Calculated properties

crystal	symmetry	system	functional	remark	result
4H-SiC	P63mc	Ti on Si's site next to interstitial H, 4H polytype, charge -1, Cs symmetry, atom: the defect's H, with 1 Ti and 3 Si as neighbours	r²SCAN	-	maximum eigenvalue of the atom's 3×3 on-site Hessian block (all other atoms frozen) 10.8 eV/Å²; on-site force constant along the intermediate principal axis (all other atoms fixed) 6.01 eV/Å²; minimum principal value of the onsite force-constant tensor Φ_ii (all other atoms clamped) 5.49 eV/Å²; ΔZPE (H − D, harmonic approximation) 75 meV
low-density amorphous InGaZnO₄ (4.75 g/cm³)	-	O atom (bonded to 2 In and 1 Zn; 3.49 Å from the defect) at an O vacancy holding two H (charge +2; as one H on metal and a hydroxyl; the missing O was bonded to 2 In and 1 Ga; nearest metals Ga at 1.7 Å, In at 2.0 Å, In at 2.3 Å, In at 3.6 Å and Zn at 4.6 Å)	LAK on r2SCAN geometries	such values missed their lab check; a learned potential made the glass	NQCC C_Q for ¹⁷O 4.26 MHz
the gas-phase dissociative ionization e⁻ + SnOBr2 → SnOBr⁺ (rearranged) + Br + 2 e⁻	-	-	ωB97M-V//ωB97X-D3(BJ)	not checked against measurements	thermodynamic energy threshold E_thr at 0 K 10.44 eV
H2S adsorbed on α-cristobalite SiO2(101) with 4.9 Cl per nm²	-	coverage 0.61 per nm², intact	RPBE-D3//r2SCAN+rVV10	not checked against measurements	adsorption energy, negative when adsorption is favourable -0.18 eV
diamond cubic Si	Fd3̄m	Fe interstitial, charge +1, spin 3/2, about C3v symmetry, nucleus: Si with 4 Si at 2.35 to 2.36 Å, 4.56 Å from the atom with the most spin, mean of 3 alike	DD-PBE0 on HSE06 geometries	the isotropic part lacks core polarization	²⁹Si Fermi contact term -3.08 MHz; axial component b of the ²⁹Si hyperfine tensor (A∥ = a + 2b) -0.47 MHz
TiN	Fm-3m	Cu migration by the vacancy mechanism, on Ti's site, paired with a vacancy of Ti	RPBE on r2SCAN geometries	not checked against measurements	solute–vacancy binding energy (positive = attractive) 0.00 eV
aqueous conversion of [Al(C2H6O2)(H2O)5]³⁺ (octahedral, singlet, ligand bound by 1 alcohol OH, protonated at alcohol O and coordinated alcohol O) to [Al(C2H6O2)(H2O)4]³⁺ (octahedral, singlet, ligand bound by 2 alcohol OH, protonated at coordinated alcohol O ×2)	-	balanced by liquid water; ligand, in any protonation state: ethylene glycol	PBE0-D3(BJ)/SMD//B3LYP-D4 with no outer waters	not checked against measurements	change in standard Gibbs free energy at 25 °C 10.9 kJ/mol
Al	Fm3̄m	cleavage fracture on a (111) plane decorated with P_Al substitutional defects, P coverage 3.63 atoms nm⁻² or 1 per 4 primitive 1×1 cells, no net cell charge, cleavage through a 2.30 Å interlayer gap	r²SCAN	-	rigid decohesion energy at an opening of 2.2 Å 1.491 J/m²; unrelaxed cleavage energy at full separation 1.687 J/m²
gas-phase reaction CrBr3 → CrBr2 + Br	-	-	ωB97M(2)//PBE0-D3(BJ)	-	bond dissociation enthalpy, ΔH_298 234.5 kJ/mol
rhombohedral YOF	-	C-on-F substitution, using elemental reference phases for the atomic chemical potentials	r2SCAN with HSE06 band edges	not checked against measurements	ΔH_f (E_F = E_VBM + E_g/2) 10.43 eV; favored charge state for the Fermi level at the gap center 1 e
Si₃N₄(0001) (β phase, clean surface)	-	band of the C-H stretch of CH2 bonded to C and N (the 2nd highest in wavenumber of 3 such; 3 modes per cell) at the reacting site after the step Hf(NEtMe)4 → Hf(NEtMe)3* + NEtMe*, 1.5 nm² per periodic cell	GGA-PBEsol	not checked against measurements; the product may have lower forms	infrared intensity I_⊥ (per cell, field perpendicular to the surface plane) 20 km/mol
bare Ru(0001)	-	reaction CoCp(CO)2 → Co(C5H5)(CO)* + CO* (CoCp(CO)2 = dicarbonyl(cyclopentadienyl)cobalt) at a full inhibitor layer of acetylacetone (enol) (bound by Hacac → C5H7O2* + ½ H2; 2.5 per nm²), 1.57 nm² cell, gas at 10 Pa	transition-state theory on r2SCAN+rVV10	not checked against measurements; from a constrained structure, not a true saddle; the inhibitors move aside, over an unknown barrier; the top may be a constrained point on the way into the layer; with estimated vibrations	log10 of the prefactor of the reaction from the adsorbed state in s⁻¹ at 250 °C 12.0; log10[k(250 °C)/s⁻¹] for the adsorbed precursor state reacting 3.4
HfCuGa	P63/mmc	r2SCAN structure	PBEsol + Boltzmann transport with a constant mean free path	the same calculation in r2SCAN missed its lab check; the lattice has imaginary phonons at 295 K in one or more functionals	ordinary Hall coefficient R_0 at 295 K in a weak field parallel to a (negative for electron-like carriers) 0.915 ×10⁻¹⁰ m³/C; low-field ordinary Hall coefficient R_H at 295 K for B ∥ c 4.36 ×10⁻¹⁰ m³/C; direction-averaged ordinary low-field Hall coefficient R_H at 295 K (negative for electrons) 2.06 ×10⁻¹⁰ m³/C
the gas-phase reaction Mo(CO)5(PMe3) → Mo(CO)5 + PMe3	-	-	PBE0-D3(BJ)	this method missed its lab check	bond dissociation enthalpy, ΔH_298 200.7 kJ/mol; ΔS(298 K, 1 bar) for the reaction 153 J/(mol K)
MnP-type NiSi	-	Sn-on-Si substitution	GGA-PBEsol	not checked against measurements	lowest principal value of the force dipole tensor (positive when it dilates the crystal) 9.5 eV; second-largest principal component of the elastic dipole tensor (positive if the defect expands the lattice) 11.0 eV; P_1 (elastic dipole principal values ordered P_1 ≥ P_2 ≥ P_3, positive for dilatation of the crystal) 12.1 eV
a-InGaZnO (In:Ga:Zn = 1:1:2)	-	O atom (bonded to 3 In and 1 Zn at 2.05 to 2.51 Å), pristine structure from quench run 1	r²SCAN	such values missed their lab check; a learned potential made the glass	NQCC C_Q for ¹⁷O 3.32 MHz; asymmetry parameter η of the electric field gradient tensor 0.54
HBr_ads → Br_ads + H_ads on the (110) surface of tungsten	-	-	rev-vdW-DF2	this method missed its lab check; the saddle is mainly another motion than the bond's breaking	reaction barrier measured from the adsorbed reactant 0.02 eV; transition-state level on the energy profile, with the gas-phase reactant as zero -0.42 eV
gaseous InBr3(NMe3)	-	-	PBE0-D3(BJ)	-	In-Br bond length (central atom to ligand) 2.478 angstrom; In-N bond length (central atom to ligand) 2.292 angstrom; IAO atomic charge at the In centre 0.76 e; Bader charge of the central In atom 1.49 e
gas-phase ion-pair formation e⁻ + AsCl2(NEt2) → AsCl2⁻ + NEt2⁺ (rearranged) + e⁻	-	-	ωB97M-V//ωB97X-D3(BJ)	not checked against measurements; a ground state's spin is unsure	thermodynamic energy threshold E_thr at 0 K 5.85 eV
surface reaction CCCHCC_ads → CCCCC_ads + H_ads on CoAl(110), Al/Co termination	-	-	rev-vdW-DF2	this method missed its lab check	reaction barrier measured from the adsorbed reactant 1.65 eV
zinc-blende InP	-	-	r²SCAN	-	isotropic on-site force constant of P 10.5 eV/Å²
O interstitial near the amorphous HfO₂/amorphous InGaZn₄O₇ interface	-	1.2 Å deep in the amorphous HfO₂ measured from interface #1, number of bonds: 2 to O for charge +2 e, 2 to Hf and 1 to Zn for charge -2 e	TASK	one site in one model; a metastable level in HSE06; the glass itself may hold the carrier; includes a wider rearrangement of the stack; the defect moves or rebonds away from this site; the same calculation in HSE06 missed its lab check	ε(-1/-2) − E_VBM, a-InGaZn₄O₇ 0.87 eV
*CH₃CH(CH₃)NH → *CH₃CH(CH₃)N + *H on CoSi₂(111) (Si-terminated)	-	-	optB88-vdW//rev-vdW-DF2	not checked against measurements	Δ_rE for separately adsorbed species 0.76 eV
CH₂NH₂ adsorbed on the Al/Ir termination of IrAl(110)	-	-	rev-vdW-DF2	-	nearest-neighbour C_ads–Ir_surf distance 2.15 angstrom; nearest-neighbour N_ads–Al_surf distance 2.02 angstrom; intra-adsorbate C–H bond length 1.10 angstrom; intra-adsorbate C–N bond length 1.51 angstrom; intra-adsorbate N–H bond length 1.03 angstrom
loss of one H atom from adsorbed Rh(CH₂CHCH₂) to the Rh(111) surface, leaving Rh(CH₂CHCH)* and H*	-	-	harmonic transition-state theory on rev-vdW-DF2	this method missed its lab check on barriers	log10 k_fwd (s⁻¹) at 200 °C 7.5; log10 k_fwd (s⁻¹) at 300 °C 8.3; log10 k_fwd (s⁻¹) at 400 °C 8.8; log10 k_b (s⁻¹ per site, unit coverages) at 300 °C 6.3
the 180° domain wall on (010) in polar orthorhombic (Pca21) Hf0.5Zr0.5O2	-	with the tetragonal pattern reversed and the polar layers in register, which is locally Pbca, cations ordered in planes that alternate along c, at -3% biaxial strain across the polar axis	HSE06 on r2SCAN+rVV10 geometries	not checked against measurements	domain-wall energy -71 mJ/m²; barrier for the whole domain wall to move one step, with oxygen crossing the cation plane 197.9 mJ/m²
cubic Sc₂O₃	-	Cr-on-Sc substitution, Wyckoff 8a site, 6-fold coordinated by O, mean neighbour distance 2.12 Å	r2SCAN with HSE06 band edges	the carriers may be the host's own; a charge may not be stable; this method missed its lab check	upper limit of the stable charge-state range 3 e
bare Mo(110)	-	reaction Ru(tmm)(CO)3 → Ru(tmm)(CO)2* + CO* (Ru(tmm)(CO)3 = tricarbonyl(trimethylenemethane)ruthenium) at a full inhibitor layer of trimethoxy(propyl)silane (bound by Si(nPr)(OMe)3 → SiC5H13O2* + CH2O* + ½ H2; 2.0 per nm²), 1.54 nm² cell, gas at 10 Pa	transition-state theory on r2SCAN+rVV10	not checked against measurements; from a constrained structure, not a true saddle; the inhibitors move aside, over an unknown barrier; the top may be a constrained point on the way into the layer; with estimated vibrations	log10 of the prefactor of the reaction from the adsorbed state in s⁻¹ at 250 °C 11.0; log10[k(250 °C)/s⁻¹] for the adsorbed precursor state reacting 3.1
amorphous Ga-Zn mixed oxide with a molar Ga-to-Zn ratio of 1:2	-	O atom (bonded to 2 Ga and 1 Zn; to 2 Ga and 2 Zn without the defect; 2.26 Å from the defect) at an O vacancy holding two H (charge +2; as one H on metal and a hydroxyl; the missing O was bonded to 1 Ga and 3 Zn; nearest metals Ga at 1.9 Å, Zn at 1.9 Å, Zn at 2.1 Å, Zn at 2.8 Å and Zn at 3.3 Å)	r²SCAN	not checked against measurements; a learned potential made the glass; without the cell's charged background, about 0.2 eV higher per unit of positive charge; with the core hole its sign may differ	O 1s binding energy shift in the initial-state approximation, relative to the O mean in the pristine film 0.01 eV; initial-state O 1s core-level binding energy shift relative to the same atom in the defect-free structure 0.16 eV
MFM capacitor of tetragonal (P4mm) BaTiO₃ (001) with its Ru-terminated RuAl(001) top and bottom electrodes shorted	-	16 cation planes thick, ending in TiO2 below and BaO above, CsCl-type RuAl strained to fit the film, abrupt single-domain model, polarized toward the top interface	r2SCAN+rVV10	the same calculation in HSE06 missed its lab check; the electrode is strained by up to 5.9%; carriers spilled into the film in r2SCAN+rVV10, so barriers and fields reflect a pinned band edge, not the interface	electron injection barrier at the electrode from which the polarization points away 0.59 eV; electron barrier height for polarization directed toward the interface -0.15 eV; Φ_p (P pointing away from the interface) 1.61 eV; hole Schottky barrier height with polarization pointing toward the interface 2.36 eV
product-side complex on the gas-phase ligand-exchange pathway from AlF₃ + SiCl₄ to AlClF₂ + SiCl₃F	-	singlet spin state	ωB97X-D3(BJ)	-	silicon–fluorine distance for the bond that the reaction forms 1.65 angstrom; Mayer bond order of the Si–F bond formed in the reaction 0.89
MoSi2-type Hf₂Cu	-	structure optimized with r2SCAN	LAK + Boltzmann transport with a constant mean free path	the same calculation in r2SCAN missed its lab check	effective carrier density derived from the magnitude of the averaged Hall coefficient at 295 K 1.44 ×10²² cm⁻³; ratio of Hall mobility to mean free path (in nm) at 295 K 2.35 cm²/(V s)